Calculated properties

Within HSE06 ΔSCF on r2SCAN geometries, an O atom (of a hydroxyl; neighbours Zn at 1.94 Å (which has 5 O), In at 2.19 Å (4 O), Ga at 2.32 Å (5 O); H at 0.988 Å; 0.99 Å from the defect) at interstitial H (charge -1; as a hydroxyl; nearest metals Zn at 2.4 Å, Zn at 2.4 Å, Ga at 2.6 Å, In at 2.7 Å and Ga at 3.0 Å) in amorphous In-Ga-Zn oxide (In:Ga:Zn = 1:3:6) (remark: a learned potential made the glass; metals trap two of the electrons, and in HSE06 such forms are almost never as stable as charge +1; includes a lasting rearrangement of the glass; without the cell's charged background, about 0.2 eV higher per unit of positive charge) is found to have an oxygen 1s core-level binding energy minus its mean value in the film without defects of 0.34 eV.
Within PBEsol ΔSCF on HSE06 geometries, an O atom (bonded to 1 Ga at 1.83 Å and 2 Hf at 2.16 to 2.25 Å; 3.1 Å from the defect's centre; 0.8 Å into the amorphous HfO2 from the interface) at In on Hf's site (charge -1; 0.6 Å into the amorphous HfO2 from the interface) in a stack of amorphous HfO2 on amorphous InGaZn4O7 (remark: atoms' shifts narrowly missed their lab check; one small model of the interface) is found to have a XPS binding-energy shift of O 1s from the same atom's defect-free value of -0.10 eV, an initial-state contribution to the O 1s core-level shift relative to the same atom without the defect of -0.15 eV and a ΔEB^final(O 1s), screening term only, vs. the same atom without the defect of 0.05 eV.
An O atom (neighbours Ga at 1.84 Å (which has 4 O), Ga at 1.87 Å (4 O), Ga at 1.88 Å (5 O); 1.93 Å from the defect) at an O vacancy (charge +2; the missing O was bonded to 3 Ga; nearest metals Ga at 2.0 Å, Ga at 2.1 Å, Ga at 2.7 Å, Ga at 2.9 Å and Ga at 3.3 Å) in a-Ga-Zn-O (cation ratio Ga:Zn = 5:1) was studied in LAK ΔSCF on r2SCAN geometries (remark: not checked against measurements; a learned potential made the glass; includes a lasting rearrangement of the glass; without the cell's charged background, about 0.2 eV higher per unit of positive charge), where its oxygen 1s core-level binding energy minus its mean value in the film without defects equals 0.63 eV.
Within PBEsol ΔSCF on r2SCAN+rVV10 geometries, an O atom (in a molecule with no bond to the surface; bonded to C; one of 3 alike) of intact adsorbed tricarbonyl(1,3-cyclohexadiene)ruthenium on Al2O3 (amorphous, 7.2 surface OH per nm²) (coverage 0.90 per nm²) (remark: not checked against measurements; one small patch, and a learned potential made the glass; the surface is metastable, as it has a lower form) is found to have a core-level O 1s binding-energy shift (relative to O bonded to C in gaseous Ru(chd)(CO)3) of -0.32 eV.
An O atom (neighbours Ga at 1.89 Å (which has 4 O), Ga at 1.92 Å (4 O), Zn at 2.10 Å (4 O); 1.84 Å from the defect) at an O vacancy holding one H (charge +1; as H on metal; the missing O was bonded to 2 Ga and 1 Zn; nearest metals Ga at 1.7 Å, Zn at 2.2 Å, Ga at 2.2 Å, Zn at 2.8 Å and Ga at 3.2 Å) in amorphous indium gallium zinc oxide with an atomic ratio of In:Ga:Zn = 2:3:1 was studied in HSE06 ΔSCF on r2SCAN geometries (remark: not checked against measurements; a learned potential made the glass; includes a lasting rearrangement of the glass; without the cell's charged background, about 0.2 eV higher per unit of positive charge), where its oxygen 1s core-level binding energy minus its mean value in the film without defects equals 0.89 eV.
An O atom (neighbours Zn at 1.96 Å (which has 4 O), In at 2.10 Å (6 O), In at 2.22 Å (5 O); 2.36 Å from the defect) at an O vacancy with one H 4.4 Å away (charge -1; as H on metal; the missing O was bonded to 2 In and 2 Zn; the metals nearest to the vacant site are In at 1.8 Å, In at 2.0 Å, Zn at 2.2 Å, Zn at 3.2 Å and In at 3.5 Å) in amorphous In-Zn oxide (In:Zn = 2:1) was studied in r2SCAN ΔSCF (remark: not checked against measurements; a learned potential made the glass; the structure isn't a minimum in HSE06; it may ionize in a larger cell; metals trap two of the electrons, and in HSE06 such forms are almost never as stable as charge +1; without the cell's charged background, about 0.2 eV higher per unit of positive charge), where its oxygen 1s core-level binding energy minus its mean value in the film without defects equals -1.08 eV.
An O atom (of a hydroxyl; neighbours In at 2.21 Å (which has 6 O), In at 2.22 Å (5 O), In at 2.55 Å (4 O); H at 0.969 Å; 0.97 Å from the defect) at interstitial H (charge -1; as a hydroxyl; nearest metals In at 2.6 Å, Ga at 2.6 Å, In at 2.6 Å, In at 2.6 Å and Ga at 2.9 Å) in amorphous indium gallium zinc oxide with an atomic ratio of In:Ga:Zn = 3:2:1 was studied in LAK ΔSCF on r2SCAN geometries (remark: a learned potential made the glass; it may ionize in a larger cell; metals trap two of the electrons, and in HSE06 such forms are almost never as stable as charge +1; without the cell's charged background, about 0.2 eV higher per unit of positive charge), where its oxygen 1s core-level binding energy minus its mean value in the film without defects equals 1.01 eV.
An O atom (bonded to 3 Al at 1.82 to 1.97 Å; 3.2 Å from the defect's centre; 2.3 Å into the amorphous Al2O3 from the interface) at an O vacancy with added Cl (charge +1; 2.1 Å into the amorphous Al2O3 from the interface) in a stack of amorphous Al2O3 on the (001) surface of bixbyite In2O3 was studied in HSE06 ΔSCF (remark: atoms' shifts narrowly missed their lab check; one small model of the interface; includes a wider rearrangement of the stack), where its XPS binding-energy shift of O 1s from the same atom's defect-free value equals 0.52 eV.
An O atom (neighbours Ga at 1.89 Å (which has 5 O), Ga at 1.90 Å (4 O), Ga at 1.99 Å (5 O), Ga at 2.10 Å (4 O); 3.97 Å from the defect) at an O vacancy holding one H (charge -1; as H on metal; the missing O was bonded to 3 Ga; nearest metals Ga at 1.6 Å, Ga at 1.9 Å, Ga at 2.1 Å, Ga at 3.2 Å and Ga at 3.4 Å) in amorphous form of Ga2O3 was studied in HSE06 ΔSCF on r2SCAN geometries (remark: not checked against measurements; a learned potential made the glass; metals trap two of the electrons; without the cell's charged background, about 0.2 eV higher per unit of positive charge), where its oxygen 1s core-level binding energy minus its mean value in the film without defects equals 0.68 eV.
An O atom (bonded to 1 Zn at 1.93 Å, 2 Ga at 1.99 to 2.10 Å and 1 In at 2.14 Å; 2.4 Å from the defect's centre; 3.9 Å into the amorphous InGaZnO4 from the interface) at an O vacancy (charge 0; 3.9 Å into the amorphous InGaZnO4 from the interface) in a stack of amorphous Al2O3 film on amorphous InGaZnO4 was studied in r2SCAN ΔSCF on HSE06 geometries (remark: atoms' shifts narrowly missed their lab check; one small model of the interface; includes a wider rearrangement of the stack), where its XPS binding-energy shift of O 1s from the same atom's defect-free value equals -0.27 eV.
Within PBEsol ΔSCF on r2SCAN+rVV10 geometries, an O atom (in C9H21O3Ti; bonded to C and Ti, and to Zr of the surface) of the adsorbed product of the step O-H* + Ti(OiPr)4 → O-Ti(OiPr)3* + iPrOH on hydroxyl-covered monoclinic ZrO2(001) with a bridging OH density of 7.5 × 10¹⁴ cm⁻² (coverage 0.93 per nm²) (remark: not checked against measurements; the product may have lower forms) is found to have a ΔBE of O 1s with respect to O bonded to C and Ti in isolated gas-phase titanium tetraisopropoxide of -0.20 eV.
Within LAK ΔSCF on r2SCAN geometries, the O atom (of those within 4 Å) whose 1s level changes most at an O vacancy (charge +2) in amorphous In-Zn oxide (In:Zn = 1:2) (remark: not checked against measurements; a learned potential made the glass; without the cell's charged background, about 0.2 eV higher per unit of positive charge; some sites aren't minima in HSE06; some sites include a lasting rearrangement of the glass) is found to have a site-averaged O 1s CLS in 4-fold zinc coordination (5 sites, site BE minus mean O BE in the defect-free film) of 0.53 eV.
An O atom (neighbours Ga at 1.87 Å (which has 4 O), Ga at 1.94 Å (4 O), Zn at 2.06 Å (3 O), Zn at 2.07 Å (5 O); 3.0 Å from the defect) at an O vacancy (charge 0; the missing O was bonded to 2 Ga and 1 Zn; nearest metals Zn at 1.3 Å, Ga at 1.6 Å, Ga at 2.8 Å, Ga at 3.2 Å and Ga at 3.5 Å) in amorphous Ga-Zn oxide (Ga:Zn = 2:1) was studied in HSE06 ΔSCF on r2SCAN geometries (remark: not checked against measurements; a learned potential made the glass; includes a lasting rearrangement of the glass), where its oxygen 1s core-level binding energy minus its mean value in the film without defects equals 0.15 eV.
Within HSE06 ΔSCF on r2SCAN geometries, an O atom (of a hydroxyl; neighbours In at 2.15 Å (which has 5 O), In at 2.17 Å (5 O); H at 0.974 Å; 0.97 Å from the defect) at interstitial H (charge -1; as a hydroxyl; nearest metals In at 2.6 Å, In at 2.7 Å, In at 2.9 Å, In at 3.2 Å and In at 3.2 Å) in amorphous form of In2O3 (remark: a learned potential made the glass; metals trap two of the electrons, and in HSE06 such forms are almost never as stable as charge +1; includes a lasting rearrangement of the glass; without the cell's charged background, about 0.2 eV higher per unit of positive charge) is found to have an oxygen 1s core-level binding energy minus its mean value in the film without defects of 1.08 eV.
Within LAK ΔSCF on r2SCAN geometries, an O atom (of a hydroxyl; neighbours Zn at 2.00 Å (which has 4 O), Zn at 2.04 Å (4 O), In at 2.46 Å (6 O); H at 0.995 Å; 1.0 Å from the defect) at interstitial H (charge +1; as a hydroxyl; nearest metals Zn at 2.5 Å, Zn at 2.5 Å, Zn at 2.6 Å, In at 2.7 Å and In at 3.2 Å) in amorphous indium gallium zinc oxide with an atomic ratio of In:Ga:Zn = 2:1:3 (remark: a learned potential made the glass; includes a lasting rearrangement of the glass; without the cell's charged background, about 0.2 eV higher per unit of positive charge) is found to have an oxygen 1s core-level binding energy minus its mean value in the film without defects of 1.79 eV.
An O atom (in CH3O; bonded to C, and to W of the surface) of reacted Si(nPr)(OMe)3 (split into C5H13O2Si (on W) and CH3O (on W)) on clean W(110) (coverage 0.67 per nm²) was studied in RPBE ΔSCF on r2SCAN+rVV10 geometries (remark: not checked against measurements; other products may be lower), where its core-level O 1s binding-energy shift (relative to O bonded to C and Si in gaseous Si(nPr)(OMe)3, after adding the adsorbate-free surface's work function) equals -1.95 eV.
Within PBEsol ΔSCF on r2SCAN+rVV10 geometries, an O atom (in C4H9O; bonded to C, and to Hf of the surface) of reacted tBuOH (split into C4H9O (on Hf) and H (on O)) on clean monoclinic HfO2(-111) surface (coverage 0.76 per nm²) (remark: not checked against measurements; other products may be lower) is found to have a core-level O 1s binding-energy shift (relative to O bonded to H and C in gaseous tBuOH) of -2.59 eV.
Within r2SCAN ΔSCF, hydrogen in an interstitial position complexed with fluorine at the oxygen position in hexagonal GeO2 (charge 0, atom: O with 2 Ge at 1.76 to 1.79 Å, 2.6 Å from the defect) (remark: such values missed their lab check) is found to have a binding-energy shift of the O 1s photoemission peak from its position in the defect-free material of -0.35 eV, an O 1s BE shift due to initial-state effects, relative to the perfect lattice of -0.25 eV and a final-state contribution to the O 1s core-level shift relative to the perfect crystal of -0.10 eV.
An O atom (bonded to 2 Si at 1.61 to 1.70 Å with an angle of 160°; 1.7 Å from the defect's centre; at the Si/SiO2 interface at the channel's lower face) at a Si dangling bond (backed by two Si and one O) (charge -1; 0.1 Å into the Si from the Si/SiO2 interface at the channel's lower face) in a stack of Hf0.5Zr0.5O2/SiO2 on Si(001) was studied in PBEsol ΔSCF on HSE06 geometries (remark: atoms' shifts narrowly missed their lab check; one small model of the interface), where its O 1s core-level shift (CLS) referenced to the mean binding energy within the a-SiO2 on the channel's upper side in the absence of the defect equals -2.07 eV, its initial-state contribution to the O 1s core-level shift, referenced to the mean line in the defect-free amorphous SiO2 on the channel's upper face equals -0.82 eV and its final-state part of the O 1s CLS referenced to the defect-free amorphous SiO2 mean line on the channel's upper face equals -1.25 eV.
An O atom (bonded to 1 H at 0.97 Å and 2 In at 2.10 to 2.22 Å; bonded to the added H; 3.0 Å into the amorphous In2O3 from the interface) at Al on In's site with added H (charge +1; 3.5 Å into the amorphous In2O3 from the interface) in a stack of amorphous HfO2 film on amorphous In2O3 was studied in PBEsol ΔSCF on HSE06 geometries (remark: atoms' shifts narrowly missed their lab check; one small model of the interface; includes a wider rearrangement of the stack), where its XPS binding-energy shift of O 1s from the same atom's defect-free value equals 1.87 eV, its initial-state contribution to the O 1s core-level shift relative to the same atom without the defect equals 1.03 eV and its ΔEB^final(O 1s), screening term only, vs. the same atom without the defect equals 0.84 eV.
An O atom (of a hydroxyl; neighbours Zn at 2.01 Å (which has 4 O), Zn at 2.01 Å (4 O), Zn at 2.04 Å (4 O); H at 0.977 Å; 0.98 Å from the defect) at interstitial H (charge +1; as a hydroxyl; nearest metals Zn at 2.4 Å, Zn at 2.5 Å, Zn at 2.6 Å, Zn at 2.6 Å and Ga at 2.8 Å) in a-Ga-Zn-O (cation ratio Ga:Zn = 1:5) was studied in r2SCAN ΔSCF (remark: a learned potential made the glass; without the cell's charged background, about 0.2 eV higher per unit of positive charge), where its oxygen 1s core-level binding energy minus its mean value in the film without defects equals 1.56 eV.
F on O's site next to Ga on Mg's site in MgO (space group Fm-3m) (charge 0, atom: O with 1 Ga at 2.10 Å and 5 Mg at 2.11 to 2.14 Å, 2.1 Å from the defect) was studied in HSE06 ΔSCF on r2SCAN geometries (remark: such values missed their lab check), where its binding-energy shift of the O 1s photoemission peak from its position in the defect-free material equals 0.00 eV.
Within LAK ΔSCF on r2SCAN geometries, an O atom (neighbours Ga at 1.86 Å (which has 4 O), Ga at 1.94 Å (4 O), Zn at 2.10 Å (4 O), Zn at 2.25 Å (5 O); 2.4 Å from the defect) at an O vacancy holding one H (charge +1; as H on metal; the missing O was bonded to 1 Ga and 2 Zn; nearest metals Zn at 2.0 Å, Ga at 2.1 Å, Zn at 2.3 Å, Ga at 2.9 Å and Ga at 3.2 Å) in a-Ga-Zn-O (cation ratio Ga:Zn = 1:1) (remark: not checked against measurements; a learned potential made the glass; without the cell's charged background, about 0.2 eV higher per unit of positive charge) is found to have an oxygen 1s core-level binding energy minus its mean value in the film without defects of 0.20 eV.
Within r2SCAN ΔSCF, an O atom (of a hydroxyl; neighbours In at 2.04 Å (which has 6 O), In at 2.10 Å (6 O); H at 1.025 Å; 1.02 Å from the defect) at interstitial H (charge -1; as a hydroxyl; nearest metals Zn at 2.5 Å, In at 2.5 Å, In at 2.7 Å, In at 2.8 Å and In at 3.0 Å) in amorphous indium gallium zinc oxide with an atomic ratio of In:Ga:Zn = 4:1:1 (remark: a learned potential made the glass; metals trap two of the electrons, and in HSE06 such forms are almost never as stable as charge +1; includes a lasting rearrangement of the glass; without the cell's charged background, about 0.2 eV higher per unit of positive charge) is found to have an oxygen 1s core-level binding energy minus its mean value in the film without defects of 0.46 eV.
Within RPBE ΔSCF on r2SCAN+rVV10 geometries, an O atom (in OH; bonded to H, and to 2 Cu of the surface) of the adsorbed product of the step H2O → OH* + H* (H2O dissociates at a bond to H) on bare Cu(110) (coverage 0.93 per nm²) (remark: not checked against measurements; the product may have lower forms) is found to have a shift in O 1s core ionisation energy (binding energy plus adsorbate-free surface work function) relative to oxygen attached to 2 H in H2O gas of -5.13 eV.
Within PBEsol ΔSCF on HSE06 geometries, an O atom (bonded to 1 H at 0.97 Å, 1 Al at 2.08 Å, 1 Zn at 2.08 Å and 1 Ga at 2.12 Å; bonded to the added H; 0.6 Å into the amorphous In3GaZn2O8 from the interface) at Ti on In's site with added H (charge +2; 1.9 Å into the amorphous In3GaZn2O8 from the interface) in a stack of amorphous Al2O3 film on amorphous In3GaZn2O8 (remark: atoms' shifts narrowly missed their lab check; one small model of the interface) is found to have a XPS binding-energy shift of O 1s from the same atom's defect-free value of 2.13 eV, an initial-state contribution to the O 1s core-level shift relative to the same atom without the defect of 1.74 eV and a ΔEB^final(O 1s), screening term only, vs. the same atom without the defect of 0.39 eV.
Within r2SCAN ΔSCF, an O atom (bonded to 2 Al at 1.72 to 1.74 Å and 1 La at 2.36 Å; bonded to the added La; 2.8 Å into the amorphous Al2O3 from the electrode's outer plane) at La on Ta's site (0.8 Å outside the electrode's outer plane) in a stack of amorphous Al2O3 capacitor with TaN(001) electrodes and 4.8 excess O atoms per nm² (remark: atoms' shifts narrowly missed their lab check; one small model of the interface; the stack has a lower, rebuilt form; includes a wider rearrangement of the stack; atoms move off their sites) is found to have a XPS binding-energy shift of O 1s from the same atom's defect-free value of -0.45 eV.
An O atom (bonded to 2 Si at 1.61 to 1.64 Å with an angle of 159°; 3.1 Å from the defect's centre; 0.7 Å into the amorphous SiO2 from the interface) at a Si dangling bond (backed by two Si and one Ge) (charge 0; spin moment 1 μB; 0.7 Å into the Si0.75Ge0.25 from the interface) in a stack of nitrided SiO2 on Si0.75Ge0.25(110) pseudomorphically strained to Si was studied in r2SCAN ΔSCF on HSE06 geometries (remark: atoms' shifts narrowly missed their lab check; one small model of the interface; the mean of any spin-split line), where its XPS binding-energy shift of O 1s from the same atom's defect-free value equals -0.02 eV.
Within r2SCAN ΔSCF, an O atom (neighbours Zn at 1.96 Å (which has 5 O), Zn at 1.99 Å (3 O), Zn at 2.00 Å (3 O), Zn at 2.00 Å (4 O); 2.54 Å from the defect) at an O vacancy holding one H (charge -1; as H on metal; the missing O was bonded to 2 Ga and 1 Zn; nearest metals Ga at 1.5 Å, Ga at 1.7 Å, Zn at 2.1 Å, Zn at 3.2 Å and Zn at 3.4 Å) in amorphous indium gallium zinc oxide with an atomic ratio of In:Ga:Zn = 1:1:2 (remark: not checked against measurements; a learned potential made the glass; metals trap two of the electrons, and in HSE06 such forms are almost never as stable as charge +1; without the cell's charged background, about 0.2 eV higher per unit of positive charge) is found to have an oxygen 1s core-level binding energy minus its mean value in the film without defects of -0.75 eV.
Within HSE06 ΔSCF, an O atom (bonded to 3 Al at 1.80 to 1.81 Å; 2.7 Å from the defect's centre; 0.5 Å into the amorphous Al2O3 from the interface) at interstitial H (charge -1; 1.4 Å into the amorphous SiO2 from the interface) in a stack of amorphous Al2O3 on amorphous SiO2 (remark: atoms' shifts narrowly missed their lab check; one small model of the interface) is found to have a ΔBE(O 1s) vs. the interior mean of defect-free amorphous Al2O3 of -0.02 eV.
Within LAK ΔSCF on r2SCAN geometries, an O atom (neighbours Ga at 1.82 Å (which has 4 O), Ga at 1.89 Å (5 O), Zn at 1.97 Å (5 O)) in amorphous indium gallium zinc oxide with an atomic ratio of In:Ga:Zn = 1:3:2 (defect-free, quenched sample 6) (remark: not checked against measurements; a learned potential made the glass) is found to have an oxygen 1s core-level binding energy minus its mean value in the film without defects of 0.01 eV.
An O atom (bonded to 2 Si at 1.62 to 1.63 Å with an angle of 146°; 2.3 Å from the defect's centre; 4.5 Å into the amorphous SiO2 from the interface) at an O vacancy (charge 0; 5.6 Å into the amorphous SiO2 from the interface) in a stack of SiO2 on Si(001) (model 3) was studied in HSE06 ΔSCF (remark: atoms' shifts narrowly missed their lab check; one small model of the interface), where its XPS binding-energy shift of O 1s from the same atom's defect-free value equals -0.08 eV.